We ran r²SCAN+rVV10 on the etch step (*Ge)3Ge(NH2) + HF(g) → (*Ge)2GeF(NH2) + *GeH (HF breaking the Ge-Ge back bond) on Ge(111), with one H on each top Ge atom (1.25 nm² cell) and found that its Ge-F separation at the saddle point (bond formed in the reaction) is 2.05 Å, its Ge-H separation at the saddle point (bond formed in the reaction) is 1.75 Å, its interatomic F-H distance in the activated complex (bond cleaved by the reaction) is 1.17 Å, its Ge-Ge distance at the transition state, a bond that the reaction breaks is 3.16 Å and its ω$_{imag}$ at the TS, lower bound on its absolute value is 695 cm^-1.